Simulation summary

Ag2TaF8 (C2/m) / HSE06 / calculated band gap 0.0 eV